Computed values

Ba2Sc2Sb2P [I4/mmm]
functional: r2SCAN+rVV10
mean interband ε″ (800–2500 nm): 7.8

Ir2TaTiSr [I-4m2]
functional: r2SCAN
imaginary part of the dielectric constant due to interband transitions at 3 eV: 11
imaginary part of the dielectric constant due to interband transitions at 5 eV: 12